| crystal | symmetry | case | method | remark | density of states within about 0.4 eV of the Fermi energy [states/eV per atom] |
|---|---|---|---|---|---|
| RuRhAl2 | Fm-3m | Ir substituting for Rh, 1 in 8 | hybrid DFT (HSE06) | doubtful | 0.240 |
| rhombohedral In7AsSb6 | R3m | neutral antimony-site vacancy (site 5 of 6), cell size N_atoms = 42 | r²SCAN+D3(BJ) | - | 0.121 |
| 4Hb-TaS2 | - | iodine-for-sulfur substitution (site 1 of 2), 1 of 24 replaced | r²SCAN+D3(BJ) | - | 0.529 |
| tetragonal Pt3Ag | I4/mmm | cadmium-for-silver substitution, 1 of 8 replaced | r²SCAN+SOC | - | 0.960 |
| cubic Cu5Sn | F-43m | cadmium-for-tin substitution, 1 of 4 replaced | DFT (r2SCAN) | - | 0.363 |
| trigonal RbLiHgF6 | P312 | neutral fluorine self-interstitial, cell size N_atoms = 27 | optB88-vdW | - | 0.417 |
| tetragonal BaPt2P | I4_1/amd | - | DFT (r2SCAN) | - | 0.342 |
| D022 TaAl3 | I4/mmm | titanium-for-aluminum substitution (site 1 of 2), 1 of 27 replaced | DFT (LDA) | - | 0.262 |